Computed values

We ran rev-vdW-DF2 on an interstitial O atom in the subsurface layers of the Al/Ru-terminated RuAl(110) slab (1.3 O atoms/nm², lowest-energy site 2.15–4.3 Å below the surface) and found that its vertical position of O above the clean surface's outermost atoms is -4.16 Å, its shortest O–Al distance is 1.82 Å, its shortest O–Ru distance is 2.16 Å and its net charge on oxygen (Bader partitioning) is -1.39 e.
We ran rev-vdW-DF2 on O(ads) on the Pd (111) facet (9 O adatoms per cell (15.1 nm⁻²), the most weakly bound one in its preferred site while the rest remain adsorbed) (remark: metastable, as a structure with a displaced host atom lies over 1 eV lower) and found that its vertical position of O above the clean surface's outermost atoms is 1.20 Å, its shortest O–Pd distance is 2.00 Å and its distance d_O–O to the nearest neighbouring O of the overlayer is 2.76 Å.